DFT results

amorphous In-Zn mixed oxide with a molar In-to-Zn ratio of 1:1, In atom (with a share of the trapped electrons; neighbours O at 2.12, 2.23, 2.36 and 2.39 Å; nearest metal Zn at 2.63 Å; 1.79 Å from the defect) at an O vacancy with one H 4.1 Å away (charge -1; as H on metal; the missing O was bonded to 2 In and 2 Zn; the metals nearest to the vacant site are Zn at 1.6 Å, In at 1.8 Å, In at 2.5 Å, In at 3.1 Å and Zn at 3.3 Å) by r2SCAN (remark: such values missed their lab check, which had only other elements; a learned potential made the glass; metals trap two of the electrons, and in HSE06 such forms are almost never as stable as charge +1) -> indium-115 quadrupolar coupling C_Q -319 MHz, EFG asymmetry parameter η 0.53
amorphous In-Ga mixed oxide with a molar In-to-Ga ratio of 3:1, In atom (bonded to 5 O and 1 H; to 6 O without the defect; 2.17 Å from the defect) at an O vacancy holding one H (charge +1; as H on metal; the missing O was bonded to 3 In and 1 Ga; nearest metals Ga at 1.8 Å, In at 2.2 Å, In at 2.3 Å, In at 2.8 Å and Ga at 3.4 Å) by r2SCAN (remark: such values missed their lab check, which had only other elements; a learned potential made the glass) -> indium-115 quadrupolar coupling C_Q -56 MHz, EFG asymmetry parameter η 0.81
amorphous In-Ga oxide (In:Ga = 2:1), In atom (bonded to 5 O at 2.04 to 2.23 Å), defect-free, quenched sample 8 by HSE06 on r²SCAN geometries (remark: such values missed their lab check, which had only other elements; a learned potential made the glass) -> indium-115 quadrupolar coupling C_Q 315 MHz
amorphous In-Ga oxide (In:Ga = 1:2), In atom (bonded to 6 O; to 5 O without the defect; 2.85 Å from the defect) at interstitial H (charge -1; as a hydroxyl; nearest metals Ga at 2.5 Å, Ga at 2.6 Å, In at 2.8 Å, In at 3.0 Å and In at 3.1 Å) by HSE06 on r²SCAN geometries (remark: such values missed their lab check, which had only other elements; a learned potential made the glass; metals trap two of the electrons, and in HSE06 such forms are almost never as stable as charge +1; includes a lasting rearrangement of the glass) -> indium-115 quadrupolar coupling C_Q 201 MHz
amorphous phase of In-Ga-Zn-O with 2:1:1 cation stoichiometry, In atom (bonded to 7 O; 3.19 Å from the defect) at interstitial H (charge -1; as H on metal; nearest metals In at 1.8 Å, In at 2.1 Å, In at 2.8 Å, Ga at 3.1 Å and In at 3.2 Å) by r2SCAN (remark: such values missed their lab check, which had only other elements; a learned potential made the glass; usually not the lowest form at this charge) -> indium-115 quadrupolar coupling C_Q -257 MHz, EFG asymmetry parameter η 0.78
amorphous phase of In-Ga-Zn-O with 2:3:1 cation stoichiometry, In atom (bonded to 5 O; 3.33 Å from the defect) at an O vacancy (charge 0; the missing O was bonded to 1 In and 2 Ga; nearest metals In at 1.3 Å, Ga at 1.8 Å, Ga at 2.4 Å, In at 3.3 Å and Zn at 3.5 Å) by LAK on r²SCAN geometries (remark: such values missed their lab check, which had only other elements; a learned potential made the glass; the sign means little, as η is near 1) -> indium-115 quadrupolar coupling C_Q 187 MHz
amorphous InGaZnO₄ (a-InGaZnO₄), In atom (with a share of the trapped electrons; neighbours O at 2.17, 2.18, 2.23 and 2.28 Å; nearest metal In at 2.90 Å; 1.86 Å from the defect) at an O vacancy holding one H (charge -1; as H on metal; the missing O was bonded to 2 In and 1 Zn; nearest metals In at 1.8 Å, In at 1.9 Å, Zn at 2.2 Å, Ga at 2.8 Å and Ga at 3.0 Å) by HSE06 on r²SCAN geometries (remark: such values missed their lab check, which had only other elements; a learned potential made the glass; the structure isn't a minimum in HSE06; it may ionize in a larger cell; metals trap two of the electrons, and in HSE06 such forms are almost never as stable as charge +1) -> indium-115 quadrupolar coupling C_Q 325 MHz, EFG asymmetry parameter η 0.49
amorphous In-Zn mixed oxide with a molar In-to-Zn ratio of 5:1, In atom (bonded to 5 O at 2.02 to 2.23 Å), sample 6, generated by quenching, no defect introduced by HSE06 on r²SCAN geometries (remark: such values missed their lab check, which had only other elements; a learned potential made the glass) -> indium-115 quadrupolar coupling C_Q 175 MHz
amorphous In₂O₃ (a-In₂O₃), In atom (bonded to 5 O; 3.17 Å from the defect) at interstitial H (charge -1; as a hydroxyl; nearest metals In at 2.5 Å, In at 2.7 Å, In at 2.9 Å, In at 2.9 Å and In at 3.1 Å) by r2SCAN (remark: such values missed their lab check, which had only other elements; a learned potential made the glass; the structure isn't a minimum in HSE06; it may ionize in a larger cell; metals trap two of the electrons, and in HSE06 such forms are almost never as stable as charge +1) -> indium-115 quadrupolar coupling C_Q -102 MHz, EFG asymmetry parameter η 0.41
amorphous In-Zn oxide (In:Zn = 2:1), In atom (bonded to 5 O; to 6 O without the defect; 2.36 Å from the defect) at an O vacancy (charge 0; the missing O was bonded to 3 In; nearest metals In at 1.6 Å, In at 2.0 Å, In at 2.4 Å, Zn at 3.1 Å and In at 3.5 Å) by r2SCAN (remark: such values missed their lab check, which had only other elements; a learned potential made the glass) -> indium-115 quadrupolar coupling C_Q -230 MHz, EFG asymmetry parameter η 0.85
amorphous In-Ga-Zn oxide (In:Ga:Zn = 4:2:3), In atom (bonded to 4 O; 2.86 Å from the defect) at an O vacancy with one H 2.7 Å away (charge -1; as H on metal; the missing O was bonded to 1 In, 1 Ga and 1 Zn; the metals nearest to the vacant site are Zn at 1.8 Å, In at 1.8 Å, In at 2.8 Å, In at 2.9 Å and Ga at 3.1 Å) by r2SCAN (remark: such values missed their lab check, which had only other elements; a learned potential made the glass; metals trap two of the electrons, and in HSE06 such forms are almost never as stable as charge +1) -> indium-115 quadrupolar coupling C_Q 304 MHz, EFG asymmetry parameter η 0.87
amorphous phase of In-Ga-Zn-O with 3:2:1 cation stoichiometry, In atom (bonded to 4 O; to 5 O without the defect; 2.20 Å from the defect) at an O vacancy (charge +2; the missing O was bonded to 1 In, 1 Ga and 2 Zn; nearest metals In at 2.2 Å, Zn at 2.3 Å, Ga at 2.5 Å, Zn at 2.6 Å and In at 3.6 Å) by LAK on r²SCAN geometries (remark: such values missed their lab check, which had only other elements; a learned potential made the glass; includes a lasting rearrangement of the glass; the sign means little, as η is near 1) -> indium-115 quadrupolar coupling C_Q 180 MHz